Cl-terminated monoclinic HfO₂(1̄11) (2.3 terminal and 6.9 bridging Cl nm⁻²), reaction Cl* + Hf(NMe2)4 → NMe2* + HfCl(NMe2)3 (Hf(NMe2)4 = tetrakis(dimethylamido)hafnium), at a gas pressure of 10 Pa, in a 1.31 nm² simulation cell; transition-state theory on optB88-vdW//r2SCAN+rVV10 (remark: r2SCAN+rVV10 missed its lab check on sticking probabilities; a lower path may exist; includes the strain of a crowded layer); Arrhenius activation energy at 250 °C, relative to the adsorbed state: 1.36 eV; decadic logarithm of the rate coefficient in s⁻¹ for reaction out of the adsorbed state at 250 °C: -3.4; log10 of the rate constant of the reverse reaction in s⁻¹ at 250 °C: -2.3; log10 of the reactive sticking probability at 250 °C: -14.8
bare (111) face of copper, reaction HfCl4 → HfCl3* + Cl* at a full inhibitor layer of butylamine (bound by BuNH2 → C4H10N* + ½ H2; 6.1 per nm²), at a gas pressure of 10 Pa, in a 1.48 nm² simulation cell; transition-state theory on rev-vdW-DF2//r2SCAN+rVV10 (remark: not checked against measurements; an inhibitor lifts off the surface, over an unknown barrier; from a constrained structure, not a true saddle; includes a rearrangement of the surface; the inhibitors move aside, over an unknown barrier; the top may be a constrained point on the way into the layer; with estimated vibrations); Arrhenius activation energy at 250 °C, relative to the adsorbed state: 1.00 eV; decadic logarithm of the rate coefficient in s⁻¹ for reaction out of the adsorbed state at 250 °C: 2.5; log10 of the reactive sticking probability at 250 °C: -12.6
bare Ru(10-10), reaction Ru(EtCp)2 → C14H17Ru* + H* (by C-H scission; Ru(EtCp)2 = bis(ethylcyclopentadienyl)ruthenium) at a full inhibitor layer of (dimethylamino)trimethylsilane (bound by SiMe3(NMe2) → SiC5H14N* + ½ H2; 2.2 per nm²), less one molecule per cell,, 0.92 nm² cell, gas at 10 Pa; transition-state theory on rev-vdW-DF2//r2SCAN+rVV10 (remark: not checked against measurements; crowded by its periodic images; its electronic state is in doubt; r2SCAN+rVV10's magnetism here may be an artefact; with estimated vibrations); Arrhenius activation energy at 250 °C, relative to the adsorbed state: 0.42 eV; decadic logarithm of the rate coefficient in s⁻¹ for reaction out of the adsorbed state at 250 °C: 9.6
amorphous WO3 with 4.1 OH per nm² (a model of tungsten's native oxide), reaction O-H* + Ru(tmm)(CO)3 → O-Ru(CO)3(tmm·H)* (Ru(tmm)(CO)3 = tricarbonyl(trimethylenemethane)ruthenium) at a full inhibitor layer of 3-hexyne (bound by hexyne + H* → C6H11*; 2.7 per nm²), less one molecule per cell,, 1.46 nm² cell, gas at 10 Pa; transition-state theory on rev-vdW-DF2//r2SCAN+rVV10 (remark: not checked against measurements; one patch of a glass that a learned potential made; with estimated vibrations); Arrhenius activation energy at 250 °C, relative to the adsorbed state: 1.25 eV; decadic logarithm of the rate coefficient in s⁻¹ for reaction out of the adsorbed state at 250 °C: 0.9; log10 of the rate constant of the reverse reaction in s⁻¹ at 250 °C: 8.1; log10 of the site-normalized forward reaction rate in s⁻¹ at 250 °C, treating the reaction as irreversible: -7.9
hydroxylated rutile SnO2(110), with 4.7 terminal OH and 4.7 bridging OH per nm², reaction Ru(dmbd)(CO)3 → Ru(dmbd)(CO)2* + CO (Ru(dmbd)(CO)3 = tricarbonyl(2,3-dimethylbutadiene)ruthenium), 1.29 nm² cell, gas at 10 Pa; transition-state theory on rev-vdW-DF2//r2SCAN+rVV10 (remark: this method missed its lab check on sticking probabilities; sensitive to the slab's thickness); Arrhenius activation energy at 250 °C, relative to the adsorbed state: 1.28 eV; decadic logarithm of the rate coefficient in s⁻¹ for reaction out of the adsorbed state at 250 °C: 0.8; log10 of the rate constant of the reverse reaction in s⁻¹ at 250 °C: 13.0; log10 of the reactive sticking probability at 250 °C: -12.9
Mo(cht)(CO)₃-dosed a-Ta₂O₅, 4.7 OH/nm², i.e. Mo(cht)(CO)₃ → Mo(cht)(CO)₂* + CO, reaction Mo(cht)(CO)2* + H2 → Mo(cht)(CO)2(H2) (which leaves the surface), at a gas pressure of 10 Pa, in a 1.27 nm² simulation cell; transition-state theory on HSE06-D3(BJ)//r2SCAN+rVV10 (remark: not checked against measurements; one patch of a glass that a learned potential made; the slab has a lower form); Arrhenius activation energy at 250 °C, relative to the adsorbed state: 0.82 eV; decadic logarithm of the rate coefficient in s⁻¹ for reaction out of the adsorbed state at 250 °C: 4.9; log10 of the rate constant of the reverse reaction in s⁻¹ at 250 °C: 9.5; Arrhenius-form activation energy for release of the gaseous product from the surface at 250 °C: 1.10 eV; log10(k_des/s⁻¹) of the gaseous product at 250 °C: 8.1; log10 of the reactive sticking probability at 250 °C: -10.1
bare amorphous Al₂O₃ substrate, reaction Ru(dmbd)(CO)3 → Ru(dmbd)(CO)2* + CO (Ru(dmbd)(CO)3 = tricarbonyl(2,3-dimethylbutadiene)ruthenium), at a gas pressure of 10 Pa, in a 1.11 nm² simulation cell; transition-state theory on ωB97M-V//r2SCAN+rVV10 (remark: r2SCAN+rVV10 missed its lab check on sticking probabilities; one patch of a glass that a learned potential made); Arrhenius activation energy at 250 °C, relative to the adsorbed state: 1.45 eV; decadic logarithm of the rate coefficient in s⁻¹ for reaction out of the adsorbed state at 250 °C: -0.4; log10 of the rate constant of the reverse reaction in s⁻¹ at 250 °C: 6.9; log10 of the reactive sticking probability at 250 °C: -9.7
amorphous SiO₂ with 4.1 × 10¹⁴ F atoms/cm², reaction Ru(PhEt)(Et-chd) → Ru(PhEt)* + Et-chd (Ru(PhEt)(Et-chd) = (1-ethyl-1,4-cyclohexadiene)(ethylbenzene)ruthenium), at a gas pressure of 10 Pa, in a 1.45 nm² simulation cell; transition-state theory on optB88-vdW//r2SCAN+rVV10 (remark: r2SCAN+rVV10 missed its lab check on sticking probabilities; a higher saddle may lie on the way; a lower path may exist; a structure isn't fully relaxed; an unconfirmed saddle; an upper limit; crowded by its periodic images; one patch of a glass that a learned potential made; the slab has a lower form); Arrhenius activation energy at 250 °C, relative to the adsorbed state: 2.01 eV; decadic logarithm of the rate coefficient in s⁻¹ for reaction out of the adsorbed state at 250 °C: -5.5
hydroxylated monoclinic ZrO2(-111), with 4.5 bridging OH per nm², carrying the product of Ru(dmbd)(CO)3 → Ru(dmbd)(CO)2* + CO, reaction Ru(dmbd)(CO)2* + H2 → Ru(dmbd)(CO)2(H2) (which leaves the surface), at a gas pressure of 10 Pa, in a 1.33 nm² simulation cell; transition-state theory on optB88-vdW//r2SCAN+rVV10 (remark: not checked against measurements); Arrhenius activation energy at 250 °C, relative to the adsorbed state: 0.71 eV; decadic logarithm of the rate coefficient in s⁻¹ for reaction out of the adsorbed state at 250 °C: 6.9; log10 of the rate constant of the reverse reaction in s⁻¹ at 250 °C: 10.4; Arrhenius-form activation energy for release of the gaseous product from the surface at 250 °C: 0.60 eV; log10(k_des/s⁻¹) of the gaseous product at 250 °C: 11.9; log10 of the reactive sticking probability at 250 °C: -6.2
bare cubic TaN(100), distorted, reaction Ru(dmbd)(CO)3 → C9H9O3Ru* + H* (by C-H scission, on the surface's metal atoms; Ru(dmbd)(CO)3 = tricarbonyl(2,3-dimethylbutadiene)ruthenium), 1.54 nm² cell, gas at 10 Pa; transition-state theory on r2SCAN+rVV10 (remark: this method missed its lab check on sticking probabilities; a structure isn't fully relaxed; includes a rearrangement of the surface; its electronic state is in doubt; other bonds change too; the adsorbed molecule has a nearly broken bond; the ideal slab's distortion is peculiar to this cell; with estimated vibrations); Arrhenius activation energy at 250 °C, relative to the adsorbed state: 1.22 eV; log10(ν / s⁻¹) of the reaction out of the adsorbed state at 250 °C: 13.6; decadic logarithm of the rate coefficient in s⁻¹ for reaction out of the adsorbed state at 250 °C: 1.8
bare TiN(100), reaction Ru(tmm)(CO)3 → Ru(tmm)(CO)2* + CO* (Ru(tmm)(CO)3 = tricarbonyl(trimethylenemethane)ruthenium) at a full inhibitor layer of pinacolborane (bound by HBpin → HBpin*; 2.2 per nm²), 1.78 nm² cell, gas at 10 Pa; transition-state theory on r2SCAN+rVV10 (remark: not checked against measurements; from a constrained structure, not a true saddle; with estimated vibrations); Arrhenius activation energy at 250 °C, relative to the adsorbed state: 1.19 eV; log10(ν / s⁻¹) of the reaction out of the adsorbed state at 250 °C: 11.3; decadic logarithm of the rate coefficient in s⁻¹ for reaction out of the adsorbed state at 250 °C: -0.2; log10 of the rate constant of the reverse reaction in s⁻¹ at 250 °C: 8.4; log10 of the site-normalized forward reaction rate in s⁻¹ at 250 °C, treating the reaction as irreversible: -10.7
bare (110) face of tungsten, reaction HfCl4 → HfCl3* + Cl* at a full inhibitor layer of 1-hexene (bound by BuCHCH2 → C6H11* + ½ H2; 3.4 per nm²), less one molecule per cell,, at a gas pressure of 10 Pa, in a 1.48 nm² simulation cell; transition-state theory on r2SCAN+rVV10 (remark: not checked against measurements; from a constrained structure, not a true saddle; the inhibitors move aside, over an unknown barrier; the top may be a constrained point on the way into the layer; with estimated vibrations); Arrhenius activation energy at 250 °C, relative to the adsorbed state: 0.05 eV; log10(ν / s⁻¹) of the reaction out of the adsorbed state at 250 °C: 11.6
amorphous MoO3 with 4.1 OH per nm² (a model of molybdenum's native oxide), carrying the product of O-H* + Ru(EtCp)2 → O-Ru(EtCp)* + EtCpH, reaction Ru(EtCp)* + H2 → RuH(EtCp)* + H* (with that H on an atom that held the fragment), at a gas pressure of 10 Pa, in a 1.46 nm² simulation cell; transition-state theory on r2SCAN+rVV10 (remark: not checked against measurements; from a constrained structure, not a true saddle; one patch of a glass that a learned potential made; the reference surface relaxed to a lower form; with estimated vibrations); Arrhenius activation energy at 250 °C, relative to the adsorbed state: 0.80 eV; log10(ν / s⁻¹) of the reaction out of the adsorbed state at 250 °C: 11.0; decadic logarithm of the rate coefficient in s⁻¹ for reaction out of the adsorbed state at 250 °C: 3.3; log10 of the rate constant of the reverse reaction in s⁻¹ at 250 °C: 4.9; log10 of the site-normalized forward reaction rate in s⁻¹ at 250 °C, treating the reaction as irreversible: -4.1
Si(100)-(2×1):Cl with one Cl per dimer atom, reaction Cl* + Si3H8 → H* + SiH(SiH3)2Cl, at a gas pressure of 10 Pa, in a 1.18 nm² simulation cell; transition-state theory on ωB97M-V//r2SCAN+rVV10 (remark: r2SCAN+rVV10 missed its lab check on sticking probabilities; with estimated vibrations); Arrhenius activation energy at 250 °C, relative to the adsorbed state: 1.69 eV; decadic logarithm of the rate coefficient in s⁻¹ for reaction out of the adsorbed state at 250 °C: -5.0; log10 of the rate constant of the reverse reaction in s⁻¹ at 250 °C: -4.4; log10 of the reactive sticking probability at 250 °C: -18.6
GaN(0001) with 0.75 ML OH + 0.25 ML H₂O on the surface Ga atoms, reaction O-H* + RuO4 → O-RuO3(OH)*, at a gas pressure of 10 Pa, in a 1.05 nm² simulation cell; transition-state theory on rev-vdW-DF2//r2SCAN+rVV10 (remark: this method missed its lab check on sticking probabilities; a higher saddle may lie on the way; a lower path may exist; other bonds change too; the polar slab has an unscreened field; the slab has a lower form); Arrhenius activation energy at 250 °C, relative to the adsorbed state: 0.86 eV; decadic logarithm of the rate coefficient in s⁻¹ for reaction out of the adsorbed state at 250 °C: 2.5; log10 of the rate constant of the reverse reaction in s⁻¹ at 250 °C: 11.1; log10 of the site-normalized forward reaction rate in s⁻¹ at 250 °C, treating the reaction as irreversible: -6.8
native cobalt oxide, modelled as wurtzite CoO(0001) with 5.7 bridging OH/nm², reaction Ru(tmm)(CO)3 → C7H5O3Ru* + H* (by C-H scission, and then H2O leaves to the gas; Ru(tmm)(CO)3 = tricarbonyl(trimethylenemethane)ruthenium) at a full inhibitor layer of (dimethylamino)trimethylsilane (bound by SiMe3(NMe2) + H* → SiC3H9* + C2H7N; 2.8 per nm²), at a gas pressure of 10 Pa, in a 1.40 nm² simulation cell; transition-state theory on HSE06-D3(BJ)//r2SCAN+rVV10 (remark: not checked against measurements; an unconfirmed saddle; with estimated vibrations); Arrhenius activation energy at 250 °C, relative to the adsorbed state: 2.97 eV; decadic logarithm of the rate coefficient in s⁻¹ for reaction out of the adsorbed state at 250 °C: -15.7; log10 of the rate constant of the reverse reaction in s⁻¹ at 250 °C: 10.6; log10 of the reactive sticking probability at 250 °C: -34.9
bare (110) face of molybdenum, reaction MoF6 → MoF4* + F* + F* at a full inhibitor layer of butanal (bound by butanal → C4H7O* + ½ H2; 5.9 per nm²), at a gas pressure of 10 Pa, in a 1.54 nm² simulation cell; transition-state theory on optB88-vdW//r2SCAN+rVV10 (remark: not checked against measurements; each molecule is taken to wait as the bound ion; from a constrained structure, not a true saddle; the adsorbed precursor is ionized, so this holds only at about one per cell; the inhibitors move aside, over an unknown barrier; the top may be a constrained point on the way into the layer; with estimated vibrations); Arrhenius activation energy at 400 °C, relative to the adsorbed state: 1.99 eV; decadic logarithm of the rate coefficient in s⁻¹ for reaction out of the adsorbed state at 400 °C: -2.7
Cu₂O(100) with a bridging OH density of 5.6 nm⁻², as a model of the native oxide on Cu, reaction O-H* + hexyne → O-(hexyne·H)* (with one of the surface's O pulled off it and onto the C; hexyne = 3-hexyne), at a gas pressure of 10 Pa, in a 1.43 nm² simulation cell; transition-state theory on r2SCAN+rVV10 (remark: this method missed its lab check on sticking probabilities; a lower path may exist); Arrhenius activation energy at 250 °C, relative to the adsorbed state: 1.19 eV; log10(ν / s⁻¹) of the reaction out of the adsorbed state at 250 °C: 11.3; decadic logarithm of the rate coefficient in s⁻¹ for reaction out of the adsorbed state at 250 °C: -0.2; log10 of the rate constant of the reverse reaction in s⁻¹ at 250 °C: -6.1; log10 of the reactive sticking probability at 250 °C: -10.3